DFT results

Formula & Case & Theory & Remark & Mean energy of the second-lowest Ti d level in the conduction band relative to the VBM [eV] & Bottom of the second-lowest Ti d level in the conduction band above the valence band edge [eV] & top of the second-lowest Ti d level in the conduction band above the valence band edge [eV] & Electron filling of the second-lowest Ti d-derived level in the conduction band [%] & Ti-projected weight of the second-lowest Ti d level within the conduction band [%] \\
\hline
rutile GeO2 (P42/mnm) with Ti on 2.08% of the Ge sites (7.5×10²⁰ cm⁻³) & periodic array of neutral dopants, at the undoped r2SCAN lattice, no spin-orbit coupling & TASK on r²SCAN geometries & not checked against measurements & 6.17 & 5.70 & 6.46 & 0.0 & 42 \\